{"formula": "non-polar Pbcn phase of Hf₀.₅Zr₀.₅O₂ with 6.25% of the cations replaced by Y and 6.25% by Ta", "case": "clamped to the polar phase's (001) plane at -2% biaxial strain, in its own lowest orientation, one quasi-random Hf14Zr14Y2Ta2O64 cell", "xc": "r²SCAN", "remark": "not checked against measurements", "energy relative to the polar o-phase (Pca2_1) film [meV per formula unit]": 4.2}
{"formula": "HfO₂:Sr (3.12 cat%) in the monoclinic P21/c phase with compensating V_O on 1.56% of sites", "case": "clamped to the polar phase's (001) plane at +2% biaxial strain, in its own lowest orientation, one quasi-random Hf31SrO63 cell", "xc": "HSE06 on r2SCAN+rVV10 geometries", "remark": "not checked against measurements", "energy relative to the polar o-phase (Pca2_1) film [meV per formula unit]": -78.3}
{"formula": "Hf₀.₅Zr₀.₅O₂ + 3.12 at.% Be (cation basis), orthorhombic Pbca, antipolar, with 1.56% of O sites empty to balance the dopant charge", "case": "clamped to the polar phase's (001) plane at 0% biaxial strain, in its own lowest orientation, one quasi-random Zr16Hf15BeO63 cell", "xc": "r2SCAN+rVV10", "remark": "not checked against measurements", "energy relative to the polar o-phase (Pca2_1) film [meV per formula unit]": -5.5}
{"formula": "t-ZrO₂:Er (P42/nmc) with 6.25% Er on the cation sublattice and 1.56% charge-compensating V_O on the O sublattice", "case": "clamped to the polar phase's (111) plane at -2% biaxial strain, in its own lowest orientation, one quasi-random Zr30Er2O63 cell", "xc": "LDA", "remark": "the same calculation in r2SCAN+rVV10 missed its lab check", "energy relative to the polar o-phase (Pca2_1) film [meV per formula unit]": -37.9}